Simulation summary

CsRbAg6Te4 (space group C2/m) (+1.6% uniaxial strain along [001], other dimensions held) was studied in DFT (PBEsol), where its calculated VBM–CBM gap equals 1.57 eV.
Within v2-sregTM, Sc₃Rh₂Pt (space group #123) (ε_biax = -2% in the (001) plane) is found to have a calculated VBM–CBM gap of 0.00 eV.
Within hybrid DFT (HSE06), Mn3Sn2Se2 (space group R-3m) (spins ferromagnetic) is found to have a calculated VBM–CBM gap of 0.00 eV.
Within hybrid DFT (HSE06), MgCd₂Zn₃Te₆ (space group #8) is found to have a calculated VBM–CBM gap of 1.87 eV.
B2 CoGa (space group #221) (at 20 GPa) was studied in hybrid DFT (HSE06), where its calculated VBM–CBM gap equals 0.00 eV.
Rh₃AgCu₂Al₂ (space group #47) (ε_[010] = -0.8%, uniaxial) was studied in hybrid DFT (HSE06), where its calculated VBM–CBM gap equals 0.00 eV.
Within DFT (PBEsol), Mn₄CoAl₅ (space group #123) (ε_biax = +0.5% in the (001) plane) is found to have a calculated VBM–CBM gap of 0.00 eV.
tellurium (space group #152) (sheared by +3.6% between the [112̄0] and [11̄00] axes) was studied in WC, where its calculated VBM–CBM gap equals 0.00 eV. Experiment gives unstrained Te (P3121) a band gap of 0.33 eV (298 K).
AgCu₂In₄ (space group #166) was studied in hybrid DFT (HSE06), where its calculated VBM–CBM gap equals 0.00 eV.
Cu2CrSe4 (space group Aem2) was studied in hybrid DFT (HSE06), where its calculated VBM–CBM gap equals 0.00 eV.
ZrPd₂PtSi₄ (space group #6) (at the lattice parameters of ZrPd₂NiSi₄) was studied in OFR2, where its calculated VBM–CBM gap equals 0.00 eV.
Within AM05, SnAg₂SbBi₂ (space group #8) is found to have a calculated VBM–CBM gap of 0.00 eV.
Mg2Pb2Zn3S7 (space group Cm) was studied in DFT (r2SCAN), where its calculated VBM–CBM gap equals 1.52 eV.
Within DFT (LDA), Mn6CN2 (space group P-31m) (at 15 GPa) (remark: doubtful: it relaxed to a cell whose proportions differ from the given one's by over 8%) is found to have a calculated VBM–CBM gap of 0.00 eV.
Mn₂CrGeS₆ (space group #146) (ε_[0001] = +1.5%, uniaxial) was studied in SOGGA11, where its calculated VBM–CBM gap equals 0.00 eV.
Within PBEsol+D3(BJ), α-tetrathiafulvalene (C₆H₄S₄) (at 8 GPa) is found to have a calculated VBM–CBM gap of 0.62 eV.